According to r²SCAN ΔSCF on r²SCAN+rVV10 geometries, an O atom (bonded to H and O; donating an H bond to F) of intact adsorbed H2O2 on a-Al2O3 (7.2 F/nm²) (coverage 0.90 × 10¹⁴ cm⁻²) (remark: not checked against measurements; one small patch, and a learned potential made the glass; the surface is metastable, as it has a lower form; a bond of the surface opens; less sure, as electrons probably drifted into a level that the hole pulls down) has an O 1s XPS chemical shift vs. O bonded to both H and O in the free H2O2 molecule of 0.28 eV and a core-hole screening contribution to the O 1s binding-energy shift relative to O bonded to H and O in gaseous H2O2 of -1.32 eV.
At the r²SCAN ΔSCF level, an O atom (neighbours Ga at 1.85 Å (which has 5 O), Ga at 1.97 Å (5 O), Zn at 2.00 Å (5 O)) in amorphous gallium zinc oxide with an atomic Ga:Zn ratio of 1:1 (defect-free quenched configuration #5) (remark: not checked against measurements; a learned potential made the glass) shows a core-electron binding energy shift ΔCEBE of O 1s from the O mean in the defect-free film of -0.76 eV.
At the r²SCAN ΔSCF on r²SCAN+rVV10 geometries level, an O atom (in C5HF6O2; bonded to C, and to Zn of the surface) of reacted hexafluoroacetylacetone (enol) (split into C5HF6O2 (on Zn) and H (on O)) on ZnO(10-10) (wurtzite), fluorinated, 11.9 F per square nanometre (coverage 0.75 × 10¹⁴ cm⁻²) (remark: not checked against measurements; the surface is metastable, as it has a lower form; other products may be lower) shows a core-level O 1s binding-energy shift relative to O bonded to C in gaseous Hhfac of -0.63 eV, an initial-state part of the O 1s shift (relative to O bonded to C in gaseous Hhfac) of 0.71 eV and a final-state shift ΔEf of the O 1s level relative to O bonded to C in gaseous 1,1,1,5,5,5-hexafluoro-2,4-pentanedione of -1.34 eV.
According to LAK ΔSCF on r²SCAN geometries, an O atom (of a hydroxyl; neighbours Zn at 2.01 Å (which has 4 O), In at 2.21 Å (6 O), In at 2.22 Å (6 O); H at 0.984 Å; 0.98 Å from the defect) at interstitial H (charge +1; as a hydroxyl; nearest metals Zn at 2.4 Å, Ga at 2.5 Å, In at 2.7 Å, In at 2.7 Å and In at 3.0 Å) in amorphous 5:1:6 indium-gallium-zinc oxide (remark: a learned potential made the glass; includes a lasting rearrangement of the glass; without the cell's charged background, about 0.2 eV higher per unit of positive charge) has a core-electron binding energy shift ΔCEBE of O 1s from the O mean in the defect-free film of 1.99 eV.
According to r²SCAN ΔSCF on HSE06 geometries, an O atom (bonded to 1 Si at 1.57 Å and 1 Hf at 2.00 Å with an angle of 152°; 3.1 Å from the defect's centre; 1.5 Å into the amorphous SiO2 from the interface) at an O vacancy with added 2 H (charge -2; 1.2 Å into the monoclinic HfO2 from the interface) in a stack of (001)-oriented monoclinic HfO2 on amorphous SiO2 (remark: atoms' shifts narrowly missed their lab check; one small model of the interface) has an O 1s chemical shift relative to the same atom in the absence of the defect of -0.69 eV.
According to HSE06 ΔSCF, an O atom (bonded to 1 Si at 1.62 Å and 2 In at 2.04 to 2.36 Å; 3.1 Å from the defect's centre; 0.5 Å into the amorphous InGaZnO4 from the interface) at an O vacancy with added 2 H (charge +2; 1.1 Å into the amorphous SiO2 from the interface) in a stack of amorphous SiO2 on amorphous InGaZnO4 (model 2) (remark: atoms' shifts narrowly missed their lab check; one small model of the interface) has a ΔBE(O 1s) vs. the interior mean of defect-free amorphous InGaZnO4 of 1.92 eV.
At the HSE06 ΔSCF level, an O atom (bonded to 3 Si at 1.76 to 1.86 Å; 3.6 Å from the defect's centre; 3.5 Å into the amorphous SiO2 from the interface) at an O vacancy (charge +2; 2.0 Å into the amorphous SiO2 from the interface) in a stack of SiO2/4H-SiC(11-20) (remark: atoms' shifts narrowly missed their lab check; one small model of the interface; atoms move off their sites) shows a ΔBE(O 1s) vs. the interior mean of defect-free amorphous SiO2 of 2.91 eV.
According to LAK ΔSCF on r²SCAN geometries, an O atom (of a hydroxyl; neighbours Ga at 1.89 Å (which has 4 O), Ga at 2.05 Å (5 O); H at 0.985 Å; 0.99 Å from the defect) at interstitial H (charge -1; as a hydroxyl; nearest metals Ga at 2.3 Å, Ga at 2.3 Å, Ga at 2.4 Å, Ga at 2.5 Å and Ga at 2.9 Å) in Ga2O3 with an amorphous structure (remark: a learned potential made the glass; metals trap two of the electrons; includes a lasting rearrangement of the glass; without the cell's charged background, about 0.2 eV higher per unit of positive charge) has a core-electron binding energy shift ΔCEBE of O 1s from the O mean in the defect-free film of 1.13 eV.
At the HSE06 ΔSCF on r²SCAN+rVV10 geometries level, an O atom (bonded to C, and to Hf of the surface; accepting an H bond from O) of intact adsorbed hexafluoroacetylacetone (enol) on HfO2(001) (monoclinic, fluorinated, bridging F: 7.6 nm⁻²) (coverage 0.95 × 10¹⁴ cm⁻²) (remark: not checked against measurements; one of several forms of this termination; the surface is metastable, as it has a lower form; at best metastable, as a reacted form is lower) shows a core-level O 1s binding-energy shift relative to O bonded to C in gaseous Hhfac of -1.64 eV.
According to r²SCAN ΔSCF, an O atom (neighbours Ga at 1.86 Å (which has 5 O), Ga at 1.91 Å (5 O), Zn at 2.03 Å (4 O); 2.8 Å from the defect) at an O vacancy holding one H (charge +1; as H on metal; the missing O was bonded to 1 In, 1 Ga and 1 Zn; nearest metals In at 1.7 Å, Zn at 2.1 Å, Ga at 2.4 Å, In at 3.2 Å and In at 3.4 Å) in amorphous In-Ga-Zn oxide (In:Ga:Zn = 2:3:1) (remark: not checked against measurements; a learned potential made the glass; includes a lasting rearrangement of the glass; without the cell's charged background, about 0.2 eV higher per unit of positive charge) has a core-electron binding energy shift ΔCEBE of O 1s from the O mean in the defect-free film of -0.08 eV.
At the r²SCAN ΔSCF on HSE06 geometries level, an O atom (bonded to 3 Zr at 2.02 to 2.12 Å; 2.8 Å from the defect's centre; 5.6 Å into the amorphous Hf0.5Zr0.5O2 from the interface) at interstitial H (charge -1; 3.0 Å into the amorphous Hf0.5Zr0.5O2 from the interface) in a stack of amorphous SiO2 capped with amorphous Hf0.5Zr0.5O2 (remark: atoms' shifts narrowly missed their lab check; one small model of the interface) shows a ΔBE(O 1s) vs. the interior mean of defect-free amorphous Hf0.5Zr0.5O2 of -0.56 eV.
At the LAK ΔSCF on r²SCAN geometries level, an added O atom (bonded to 1 Al at 1.82 Å and 2 Hf at 2.00 to 2.13 Å; 1.8 Å into the amorphous HfO2 from the electrode's outer plane) at interstitial O (1.8 Å into the amorphous HfO2 from the electrode's outer plane) in a stack of Ti3AlC(001)/a-HfO2/Ti3AlC(001) stack (remark: atoms' shifts narrowly missed their lab check; one small model of the interface; the stack's own moments are left out; the shift's zero is unsure by a few tenths of an eV) shows a ΔEB(O 1s) relative to the mean EB 3 to 5.5 Å from the metal in amorphous HfO2 without the defect of -0.43 eV.
At the r²SCAN ΔSCF level, an O atom (of a hydroxyl; neighbours Ga at 1.94 Å (which has 5 O), In at 2.31 Å (4 O), In at 2.52 Å (6 O); H at 0.992 Å; 0.99 Å from the defect) at interstitial H (charge -1; as a hydroxyl; nearest metals Ga at 2.5 Å, In at 2.7 Å, In at 2.9 Å, In at 2.9 Å and In at 2.9 Å) in amorphous 10:1:1 indium-gallium-zinc oxide (remark: a learned potential made the glass; metals trap two of the electrons, and in HSE06 such forms are almost never as stable as charge +1; without the cell's charged background, about 0.2 eV higher per unit of positive charge) shows a core-electron binding energy shift ΔCEBE of O 1s from the O mean in the defect-free film of 0.66 eV.
According to r²SCAN ΔSCF on r²SCAN+rVV10 geometries, a surface O atom (bonded to H and 2 La, and to Hf of the adsorbate; 0.1 Å below the adsorbate-free surface's top heavy atom) beside the adsorbed product of the step O-Hf(C5H5)(NMe2)2* + H2O → O-Hf(C5H5)(NMe2)(OH)* + HNMe2 (earlier: HfCp(NMe2)3 binds at O-H and loses NMe2 as HNMe2) on La2O3(0001) (hexagonal, hydroxylated, 10.0 OH/nm²) (coverage 0.83 × 10¹⁴ cm⁻²) (remark: its lab check passed, but had no case like this; one of several forms of this termination; the surface is metastable, as it has a lower form; the substrate's O line converged slowly; the product may have lower forms; a little less sure, as it converged slowly) has an EB(O 1s) − EB(substrate O 1s) of 2.80 eV and a relaxation contribution to the O 1s chemical shift with respect to the substrate peak of 1.22 eV.
At the PBEsol ΔSCF on HSE06 geometries level, an O atom (bonded to 2 Si at 1.70 to 1.73 Å and 1 Zr at 2.31 Å; 3.8 Å from the defect's centre; 0.2 Å into the amorphous ZrO2 from the interface) at an O vacancy (charge +2; 3.1 Å into the amorphous SiO2 from the interface) in a stack of amorphous ZrO2 on amorphous SiO2 (remark: atoms' shifts narrowly missed their lab check; one small model of the interface) shows an O 1s chemical shift relative to the same atom in the absence of the defect of 1.66 eV, a contribution of initial-state effects to the oxygen 1s XPS shift compared with the same atom without the defect of 1.25 eV and a screening part of the defect-induced O 1s core-level shift (same atom, with vs. without the defect) of 0.41 eV.
At the r²SCAN ΔSCF on HSE06 geometries level, an O atom (bonded to 1 Ga at 1.80 Å and 2 Zn at 1.91 to 2.00 Å; 0.8 Å from the defect's centre; 2.6 Å into the amorphous InGaZn4O7 from the interface) at an O vacancy (charge +2; 2.0 Å into the amorphous InGaZn4O7 from the interface) in a stack of amorphous InGaZn4O7 capped with amorphous HfO2 (remark: atoms' shifts narrowly missed their lab check; one small model of the interface; includes a wider rearrangement of the stack; atoms move off their sites) shows a ΔBE(O 1s) vs. the interior mean of defect-free amorphous InGaZn4O7 of 0.68 eV.
At the HSE06 ΔSCF level, an O atom (bonded to 1 W at 1.81 Å and 1 Zn at 1.98 Å with an angle of 145°; bonded to the added W; 1.4 Å into the amorphous InGaZn4O7 from the interface) at W on Zn's site with added H (charge +5; 1.9 Å into the amorphous InGaZn4O7 from the interface) in a stack of amorphous InGaZn4O7 capped with amorphous Al2O3 (remark: atoms' shifts narrowly missed their lab check; one small model of the interface; includes a wider rearrangement of the stack; an unsure alignment) shows a ΔBE(O 1s) vs. the interior mean of defect-free amorphous InGaZn4O7 of 1.24 eV.
At the LAK ΔSCF on r²SCAN geometries level, an O atom (neighbours Ga at 1.83 Å (which has 4 O), Ga at 1.88 Å (4 O), Ga at 1.92 Å (4 O); 2.42 Å from the defect) at an O vacancy (charge +2; the missing O was bonded to 3 Ga; nearest metals Ga at 2.2 Å, Ga at 2.6 Å, Ga at 2.9 Å, Ga at 3.1 Å and Ga at 3.1 Å) in amorphous indium gallium oxide with an atomic In:Ga ratio of 1:5 (remark: not checked against measurements; a learned potential made the glass; without the cell's charged background, about 0.2 eV higher per unit of positive charge) shows a core-electron binding energy shift ΔCEBE of O 1s from the O mean in the defect-free film of 1.35 eV.
At the r²SCAN ΔSCF level, the complex formed by scandium substituting for magnesium and boron substituting for magnesium in magnesium oxide (charge 0, atom: O with 1 B at 1.50 Å and 4 Mg at 2.08 to 2.33 Å, 1.5 Å from the defect) (remark: such values missed their lab check) shows an O 1s BE shift vs. pristine crystal of 0.88 eV, an O 1s initial-state CLS vs. defect-free bulk of 1.12 eV and a final-state relaxation contribution to the O 1s BE shift from the perfect-lattice value of -0.24 eV.
At the PBEsol ΔSCF on r²SCAN+rVV10 geometries level, an O atom (in C3H8O2V; bonded to C and V; accepting an H bond from O) of the adsorbed product of the step O-VO(OiPr)2* → O-VHO(OiPr)* + Me2C=O (earlier: VO(OiPr)3 binds at O-H and loses OiPr as iPrOH) on low-cristobalite SiO2 (101) facet terminated by single silanols at 4.9/nm² (coverage 0.61 × 10¹⁴ cm⁻²) (remark: not checked against measurements; the product may have lower forms) shows a core-level O 1s binding-energy shift (relative to O bonded to C and V in gaseous VO(OiPr)3) of 0.92 eV.
According to PBEsol ΔSCF on HSE06 geometries, an O atom (bonded to 2 Hf at 1.95 to 2.01 Å with an angle of 166°; 3.6 Å from the defect's centre; 2.5 Å into the amorphous HfO2 from the interface) at a Ge dangling bond (backed by two Ge and one O) with added Cl (charge 0; 0.1 Å into the amorphous HfO2 from the interface) in a stack of HfO2 film on the Ge(001) substrate (remark: atoms' shifts narrowly missed their lab check; one small model of the interface) has a ΔBE(O 1s) vs. the interior mean of defect-free amorphous HfO2 of -1.07 eV, an O 1s initial-state shift with respect to the average binding energy in the interior of the amorphous HfO2 without the defect of -0.76 eV and a core-hole relaxation contribution to the O 1s chemical shift vs. the defect-free a-HfO2 interior average of -0.31 eV.
At the r²SCAN ΔSCF on HSE06 geometries level, an O atom (bonded to 2 Ge at 1.73 to 1.78 Å with an angle of 125°; 3.7 Å from the defect's centre; 1.7 Å into the amorphous GeO2 from the interface) at a Ge dangling bond (backed by three Ge) (charge -1; 0.3 Å into the amorphous GeO2 from the interface) in a stack of GeO2 on Ge(001) (model 2) (remark: atoms' shifts narrowly missed their lab check; one small model of the interface) shows a ΔBE(O 1s) vs. the interior mean of defect-free amorphous GeO2 of -1.11 eV.
According to PBEsol ΔSCF on r²SCAN geometries, Hf on Zr's site next to Hf on Zr's site in monoclinic ZrO2 (P21/c) (charge 0, atom: O with 2 Hf at 2.14 to 2.25 Å and 2 Zr at 2.17 to 2.28 Å, 2.1 Å from the defect) (remark: such values missed their lab check) has an O 1s XPS chemical shift vs. the equivalent site in the defect-free crystal of 0.03 eV and an O 1s core-level binding energy shift relative to the average over O sites in the perfect crystal of 0.25 eV.
According to r²SCAN ΔSCF on HSE06 geometries, an O atom (bonded to 2 Si at 1.60 to 1.64 Å with an angle of 143°; 5.0 Å from the defect's centre; 1.1 Å into the amorphous SiO2 from the Si0.75Ge0.25/SiO2 interface at the channel's upper face) at a Si vacancy with added 3 H (charge -1; 3.2 Å into the Si0.75Ge0.25 from the Si0.75Ge0.25/SiO2 interface at the channel's upper face) in a stack of HfO2/SiO2 on Si0.75Ge0.25(001) pseudomorphically strained to Si (remark: atoms' shifts narrowly missed their lab check; one small model of the interface; the alloy is an ordered stand-in) has an O 1s chemical shift relative to the same atom in the absence of the defect of -0.23 eV.